Computed values

platinum (Fm-3m), Hf_Pt at the (111) CTB by RPBE on r2SCAN geometries (remark: not checked against measurements) -> ΔE_seg (site adjacent to the fault plane, nearest position, negative = segregation favored) -0.033 eV, minimum segregation energy among sites near the fault, negative if attractive -0.087 eV
silicon carbide (P6_3mc), nitrogen occupying the carbon site at a single Shockley fault with (3,1) stacking on the (0001) plane, 4H polytype, Zhdanov symbol read towards the Si-terminated face, charge state q = +1 by HSE06 on r2SCAN geometries (VASP) (remark: not checked against measurements; uncertain by about 0.005 eV from the potential step across the fault) -> segregation energy (on the site nearest the fault plane, negative if bound, from the bulk's hexagonal site, from the side of the polar fault on which the guest's energy is lower) 0.117 eV, segregation energy (on the lowest site near the fault, negative if bound, from the bulk's hexagonal site, from the side of the polar fault on which the guest's energy is lower) 0.002 eV
gallium arsenide (F-43m), Zn_Ga at the (111) intrinsic stacking fault, net charge -1 e by r2SCAN (VASP) (remark: not checked against measurements; uncertain by about 0.005 eV from the potential step across the fault) -> dopant segregation energy at the site closest to the fault plane, taken from the side of the polar fault with the lower dopant energy, negative values meaning segregation is favored 0.014 eV, minimum segregation energy over sites near the planar fault, for the side of the polar fault on which the defect has the lower energy, negative if bound to the fault 0.002 eV
carbon (Fd-3m), Sc_C at the (111) intrinsic stacking fault, net charge -1 e by r2SCAN (VASP) (remark: not checked against measurements) -> ΔE_seg (site adjacent to the fault plane, nearest position, negative = segregation favored) -1.000 eV
iridium (Fm-3m), N in an interstitial site at the coherent twin boundary with (111) twin plane by r²SCAN (remark: not checked against measurements) -> segregation energy at the lowest-energy site in the fault (negative = bound) -0.033 eV
indium phosphide (F-43m), Si_In at the (111) intrinsic stacking fault, net charge +1 e by PBEsol on rescaled r2SCAN geometries (VASP) (remark: not checked against measurements; uncertain by about 0.005 eV from the potential step across the fault) -> dopant segregation energy at the site closest to the fault plane, taken from the side of the polar fault with the lower dopant energy, negative values meaning segregation is favored 0.026 eV, minimum segregation energy over sites near the planar fault, for the side of the polar fault on which the defect has the lower energy, negative if bound to the fault -0.008 eV
silicon (Fd-3m), interstitial Pt atom at an intrinsic stacking fault (ISF) on (111), net charge 0 e by HSE06 on r2SCAN geometries (VASP) (remark: not checked against measurements) -> segregation energy at the lowest-energy site in the fault (negative = bound) -0.373 eV
zinc selenide (F-43m), Na_Zn at the (111) CTB, rotation twin, q = -1 by PBEsol on r2SCAN geometries (remark: not checked against measurements) -> dopant segregation energy at the site closest to the fault plane, taken from the side of the polar fault with the lower dopant energy, negative values meaning segregation is favored -0.024 eV
Mo_Si in IrSi(011) (Si termination, depth 2.7 Å), cell edges b₀ < a₀ < c₀ by rev-vdW-DF2 (remark: this method missed its lab check on pure metals; a whole plane shifted sideways, so it may depend on the slab's size; reference state: a whole plane shifted sideways, so it may depend on the slab's size) -> impurity segregation energy, E(this site) − E(same site type 4.5 Å deep) -0.12 eV
zinc oxide (P6_3mc), Al_Zn at the (10-10) IDB* inversion domain boundary, net charge +1 e by PBEsol on r2SCAN geometries (remark: not checked against measurements) -> ΔE_seg (site adjacent to the fault plane, nearest position, negative = segregation favored) 0.033 eV, minimum segregation energy among sites near the fault, negative if attractive -0.109 eV
Ta in place of one Si atom 3.1 Å below the Ni-terminated δ-Ni2Si(100) surface, axes b < a < c by rev-vdW-DF2 (remark: this method missed its lab check on pure metals; reference state: metastable, as a structure with a displaced host atom lies lower) -> impurity segregation energy, E(this site) − E(same site type 3.5 Å deep) -0.01 eV
Ge (Fd-3m), Te on Ge's site at the extrinsic stacking fault on (111), charge 0 by PBEsol on r2SCAN geometries (remark: not checked against measurements; the reference site may not be converged; a lower structure may be missing) -> ΔE_seg (site adjacent to the fault plane, nearest position, negative = segregation favored) -0.172 eV, minimum segregation energy among sites near the fault, negative if attractive -0.170 eV
titanium nitride (Fm-3m), Zr substituting for Ti at the unstable stacking fault for 1/2[1-10] slip on (110) by PBEsol on r2SCAN geometries (remark: not checked against measurements) -> ΔE_seg (site adjacent to the fault plane, nearest position, negative = segregation favored) 0.006 eV, minimum segregation energy among sites near the fault, negative if attractive -0.002 eV
Al3Sc (Pm-3m), Fe on Sc's site at the superlattice intrinsic stacking fault on (111), with a shift of 1/3[-1-12] by RPBE on r2SCAN geometries (remark: not checked against measurements; the reference site may not be converged) -> ΔE_seg (site adjacent to the fault plane, nearest position, negative = segregation favored) -0.266 eV, minimum segregation energy among sites near the fault, negative if attractive -0.267 eV
In_Al in Al3Ti(110) (Al termination, depth 1.1 Å) by RPBE on rescaled rev-vdW-DF2 geometries (remark: the same calculation in rev-vdW-DF2 missed its lab check on pure metals; reference state: not fully relaxed) -> impurity segregation energy, E(this site) − E(same site type 4.0 Å deep) -0.43 eV
rhenium (P6_3/mmc), silver on a rhenium site at an I2-type (0001) stacking fault by r²SCAN (remark: not checked against measurements) -> ΔE_seg (site adjacent to the fault plane, nearest position, negative = segregation favored) 0.112 eV, minimum segregation energy among sites near the fault, negative if attractive 0.023 eV
rhodium (Fm-3m), P substituting for Rh at the unstable stacking fault for 1/6[11-2] slip on (111) by PBEsol on r2SCAN geometries (remark: not checked against measurements) -> ΔE_seg (site adjacent to the fault plane, nearest position, negative = segregation favored) -0.314 eV
Mn_Ta in Ta(110) (site depth 2.2 Å) by rev-vdW-DF2 (remark: this method missed its lab check on pure metals; a lower magnetic state may have been missed; reference state: a lower magnetic state may have been missed) -> impurity segregation energy, E(this site) − E(same site type 4.6 Å deep) 0.11 eV
titanium disilicide (Fddd), Si vacancy at the (001) stacking fault, shift vector 1/4[110], axes chosen so that b is shortest, a intermediate and c longest by RPBE on r2SCAN geometries (remark: not checked against measurements) -> ΔE_seg (site adjacent to the fault plane, nearest position, negative = segregation favored) -0.020 eV, minimum segregation energy among sites near the fault, negative if attractive -0.062 eV
tantalum disilicide (P6_222), substitutional Ti on the Ta site at a stacking fault on the (0001) plane, rigid-body shift (1/6)[2-1-10] by r²SCAN (remark: not checked against measurements) -> ΔE_seg (site adjacent to the fault plane, nearest position, negative = segregation favored) 0.192 eV, minimum segregation energy among sites near the fault, negative if attractive 0.044 eV, change in fault energy per 1% of sites, estimated for a dilute random solid solution 2.2 mJ/m²
aluminum nitride (P6_3mc), Mg_Al at the (0001) I1 stacking fault, net charge -1 e by HSE06 on r2SCAN geometries (remark: not checked against measurements) -> dopant segregation energy at the site closest to the fault plane, taken from the side of the polar fault with the lower dopant energy, negative values meaning segregation is favored 0.204 eV, minimum segregation energy over sites near the planar fault, for the side of the polar fault on which the defect has the lower energy, negative if bound to the fault 0.002 eV
boron nitride (F-43m), interstitial Li atom at an intrinsic stacking fault (ISF) on (111), net charge +1 e by r²SCAN (remark: not checked against measurements) -> minimum segregation energy over sites in the planar fault, for the side of the polar fault on which the defect has the lower energy, negative if bound to the fault -0.657 eV
cadmium telluride (F-43m), Te vacancy at the (111) coherent twin boundary, rotation twin, q = 0 by PBEsol on r2SCAN geometries (remark: not checked against measurements; the reference site may not be converged) -> ΔE_seg (site adjacent to the fault plane, nearest position, negative = segregation favored) -0.078 eV
Br substituting for one Nb atom at a depth of 3.3 Å in Si-terminated NbSi2(10-12), Br displaced from the lattice site after relaxation by r2SCAN+rVV10 on rescaled rev-vdW-DF2 geometries (remark: the same calculation in rev-vdW-DF2 missed its lab check on pure metals; a host atom moved far off its site; metastable, as a structure with a displaced host atom lies over 1 eV lower; reference state: a host atom moved far off its site) -> impurity segregation energy, E(this site) − E(same site type 4.1 Å deep) -0.40 eV
Ru (P63/mmc), Mn on Ru's site at the coherent twin boundary on (10-12) by RPBE on r2SCAN geometries (remark: not checked against measurements; this method finds another magnetic state) -> segregation energy E_seg at the fault-plane site with the smaller atomic volume, negative if segregation is favourable -0.391 eV
osmium (P6_3/mmc), phosphorus on an osmium site at an I2-type (0001) stacking fault by RPBE on r2SCAN geometries (remark: not checked against measurements; the reference site may not be converged; a lower structure may be missing) -> ΔE_seg (site adjacent to the fault plane, nearest position, negative = segregation favored) -0.545 eV
Ti substituting for one Si atom at a depth of 2.1 Å in Sc-terminated ScSi(010), axes c < a < b, Ti relaxes off the site by rev-vdW-DF2 (remark: this method missed its lab check on pure metals; a host atom moved far off its site; reference state: run without spin, though it may be magnetic) -> impurity segregation energy, E(this site) − E(same site type 5.4 Å deep) -0.17 eV
cadmium selenide (P6_3mc), cobalt on a cadmium site at an I2-type (0001) stacking fault, net charge 0 e by HSE06 on r2SCAN geometries (remark: not checked against measurements) -> ΔE_seg (site adjacent to the fault plane, nearest position, negative = segregation favored) -0.009 eV
tungsten (Im-3m), Li substituting for W at the unstable stacking fault for 1/2[1-11] slip on (110) by RPBE on r2SCAN geometries (remark: not checked against measurements; the reference site may not be converged) -> ΔE_seg (site adjacent to the fault plane, nearest position, negative = segregation favored) -0.499 eV
gallium antimonide (F-43m), Al_Ga at the (111) intrinsic stacking fault, net charge 0 e by PBEsol on r2SCAN geometries (remark: not checked against measurements) -> ΔE_seg (site adjacent to the fault plane, nearest position, negative = segregation favored) -0.016 eV
copper (Fm-3m), As_Cu at the (111) intrinsic stacking fault by PBEsol on r2SCAN geometries (remark: not checked against measurements) -> ΔE_seg (site adjacent to the fault plane, nearest position, negative = segregation favored) -0.135 eV
niobium (Im-3m), Cd substituting for Nb at the unstable stacking fault for 1/2[1-11] slip on (110) by RPBE on r2SCAN geometries (remark: not checked against measurements) -> ΔE_seg (site adjacent to the fault plane, nearest position, negative = segregation favored) 0.046 eV